Simulation summary

rev-vdW-DF2 gives monoclinic InAlGa2PSb3 (space group Cm) a volume per atom of 29.1 Å³/atom.
HSE06 hybrid DFT predicts that MnAl$_{2}$Si (space group P6$_{3}$/mmc) (remark: without LO-TO splitting) has a highest optical phonon frequency at Γ of 416 1/cm.
r2SCAN meta-GGA gives Au$_{5}$SiSb (space group P4/mmm) a volume per atom of 18.8 Å³/atom.
DFT (PBEsol) predicts that Ta$_{2}$Nb$_{3}$W (space group Cm) has a volume per atom of 17.2 Å³/atom.
optB86b-vdW gives V2CAl (space group R-3m) (on the lattice of V2CSn) a calculated bandgap of 0.00 eV. Measurements on unstrained V2CAl (MAX phase) find a band gap of 0 eV (metallic, no gap).
optB88-vdW predicts that MgZn$_{2}$O$_{3}$ (space group P3m1) has a volume per atom of 12.2 Å³/atom.
PET-OMAD-S (machine-learned potential) predicts that Ba$_{2}$Ag (space group P$\bar{3}$m1) has a volume per atom of 50.1 Å³/atom.
DFT (PBEsol) gives Mg$_{2}$HgSeTe$_{2}$ (space group Cm) (remark: doubtful) a directionally averaged hole effective mass (harmonic mean) of 0.595 m_0.
HSE06+D3 predicts that HfSe$_{2}$ (hafnium diselenide) (space group R$\bar{3}$m) (remark: doubtful: two programs disagree under rev-vdW-DF2) has a calculated bandgap of 1.06 eV. When HfSe2 (CdI2 type, P-3m1) is measured, the band gap is 1.13 eV (indirect, optical absorption).
DFT (PBEsol) gives half-Heusler niobium iron antimonide (under biaxial strain of -2% in the (001) plane) a volume per atom of 16.5 Å³/atom.
r2SCAN meta-GGA gives orthorhombic Zn4SSeTe2 (space group Amm2) a frequency of the lowest Γ-point optical mode (negative values denote imaginary frequencies) of 46.38 1/cm.
r2SCAN meta-GGA predicts that Sc$_{2}$MoZn$_{5}$ (space group I4mm) has an enthalpy of formation of -0.15 eV/atom.
MACE-MPA-0 (machine-learned potential) predicts that InAl$_{7}$N$_{5}$AsP$_{2}$ (space group Pm) has a bulk modulus of 125 GPa.
MACE-MPA-0 (machine-learned potential) gives Mo$_{2}$AlRh (space group I4/mmm) an enthalpy of formation of -0.31 eV/atom.
r2SCAN meta-GGA predicts that RbGaBr$_{2}$Cl (space group P$\bar{1}$) has a static dielectric constant ε$_{0}$ of 5.4.
DFT (PBEsol) gives NaCu$_{2}$ (space group Fd$\bar{3}$m) an enthalpy of formation of 0.16 eV/atom.
r2SCAN meta-GGA predicts that B19 TiAu (space group Pmma) (under biaxial strain of -1% in the (100) plane) has a calculated bandgap of 0.00 eV.
HSE06 hybrid DFT predicts that TaNb$_{2}$Au$_{6}$Ga$_{3}$ (space group Cmmm) has a volume per atom of 17.0 Å³/atom.
HSE03 gives stannite CZTSe a calculated bandgap of 0.45 eV. Experimentally, Cu2ZnSnSe4 (tetragonal, I-4) has a band gap of 1.0 eV.
HSE06 hybrid DFT gives ordered Sn$_{0.5}$Si$_{0.5}$O$_{2}$ (space group I$\bar{4}$) a calculated lowest direct band-gap energy E$_{dir}$ of 5.434 eV.
DFT-LDA predicts that Cs$_{2}$RuO$_{2}$Cl$_{4}$ (space group I4/mmm) has a directionally averaged hole effective mass (harmonic mean) of 2.541 m_0.
PET-OMat-S (machine-learned potential) gives V2GeN (space group P63/mmc) a VRH shear modulus G of 88.80 GPa, a VRH Young's modulus of 228.2 GPa, an elastic stiffness constant C$_{11}$ of 275.1 GPa, an elastic stiffness constant C$_{12}$ of 124.6 GPa, an elastic stiffness constant C$_{13}$ of 126.4 GPa and an elastic stiffness constant C$_{33}$ of 285.1 GPa.
MACE-MPA-0 (machine-learned potential) predicts that monoclinic AlInGa2P3As (space group Cm) has a volume per atom of 22.9 Å³/atom.
DFT-LDA predicts that Ba$_{2}$MgTe$_{2}$F$_{2}$ (space group P$\bar{4}$m2) has a volume per atom of 26.6 Å³/atom.
PBEsol+DMFT predicts that Y$_{2}$MoWO$_{8}$ (space group C2) has a largest lasting magnetic moment of any d shell in the paramagnetic regime of 1.706 μ_B and a max. instantaneous d moment of 2.104 μ_B.
r2SCAN meta-GGA gives ordered Al$_{0.5}$Sc$_{0.5}$N (space group C2/m) (remark: without LO-TO splitting) a highest optical phonon frequency at Γ of 784 1/cm.
rVV10 gives ZrS$_{2}$Br$_{2}$ (space group C2/m) (under biaxial strain of -1% in the (001) plane) a frequency of the lowest Γ-point optical mode (negative values denote imaginary frequencies) of 63.29 1/cm.
r2SCAN meta-GGA predicts that HfNbN$_{2}$ (space group Pmma) has a ρ of 11.16 g/cc, an average nearest-neighbour interatomic distance of 2.235 Å, a cell parameter a of 5.510 Å, a b lattice parameter of 3.055 Å, a lattice parameter c of 5.292 Å and an avg. NN distance at the Hf site (6 neighbors) of 2.238 Å.
DFT (PBEsol) gives Ba4H4At3I (space group I4mm) a static dielectric constant ε$_{0}$ of 10.4.
PBEsol+DMFT predicts that Mn3Pd2 (space group P4/mmm) (remark: not the ground state) has a calculated bandgap of 0.00 eV.
DFT-LDA predicts that Cs2KAlH6 (space group Fm-3m) (remark: without LO-TO splitting) has a highest optical phonon frequency at Γ of 1531 1/cm.
r2SCAN meta-GGA predicts that CsKTa2O6 (space group Fm-3m) has an electron effective mass of 0.42 m_0.